Q: What does r2SCAN+rVV10 give for the ligand transfer F* + AlCl(CH3)2 → CH3* + AlFCl(CH3), which hands CH3 to a top Sc atom (originally bonded to 5 F; already with 1 CH3 in place of as many F) on ScF3(100) at its fivefold site (1.62 nm² cell) (remark: other bonds change too)?
A: The atomic charge of the reacting Sc atom at the transition state from Bader analysis is 2.10 e, the atomic charge of the reacting F atom at the transition state from Bader analysis is -0.88 e, the atomic charge of the reacting Al atom at the transition state from Bader analysis is 2.47 e and the atomic charge of the reacting C atom at the transition state from Bader analysis is -0.56 e.